First-principles data

1. bare Ag(111) slab, surface Ag atom (bonded to 9 Ag, and to Cl of the adsorbate; level with the adsorbate-free surface's top heavy atom; one of 3 alike) beside the adsorbed product of the step MoO2Cl2 → MoO2Cl* + Cl*, at a coverage of 0.87/nm²: r2SCAN on r2SCAN+rVV10 geometries (remark: the product may have lower forms) Bader atomic charge q(Ag) in the electronic ground state 0.13 e, atoms-in-molecules (AIM) charge on Ag with the core vacancy present and its charge counted 0.56 e, spread of the Ag 3d5/2 initial-state shifts across like atoms (highest minus lowest) 0.06 eV
2. Ag atom inserted into amorphous GeSe, q = +1 e, averaged over the simulation cells: r²SCAN (remark: a learned potential made the glass) q_Bader(Ag) at the migration saddle 0.29 e, N↑ − N↓ at the saddle point of migration 0.0 μ_B, closest-atom distance from Ag in the transition-state configuration for migration 2.55 Å, deformation energy of the glass at the diffusion transition state 0.35 eV
3. W in Pm-3n, #223, Ag diffusion via vacancies, substituting for W, as a complex with a vacant W site: r²SCAN Bader charge on Ag in the most stable configuration -0.77 e, magnetic moment of the silver atom in the minimum-energy configuration 0 μ_B, relaxation volume in the lowest-energy state -6.6 Å^3, shortest Ag–W interatomic distance in the most stable configuration 2.79 Å
4. ZrC in Fm-3m, #225, Ag incorporated on the Zr sublattice: r²SCAN net Bader charge of silver 0.46 e, local magnetic moment on Ag 0 μ_B, relaxation volume -0.4 Å^3, shortest Ag-C interatomic distance 2.43 Å